{"compound": "Ag4Pb", "space_group": "R-3m", "method": "BEEF-vdW", "energy of formation [eV per atom]": 0.11}
{"compound": "CsCl-type AgSc", "system": "(001) plane strained biaxially by -1%", "method": "PBEsol", "density [g/cm³]": 6.583, "mean distance to the nearest neighbour [Å]": 2.926, "shortest distance from Ag to its first shell of neighbours [Å]": 2.926, "longest distance from Ag to its first shell of neighbours [Å]": 2.926, "strain normal to the (001) plane [%]": 1.612}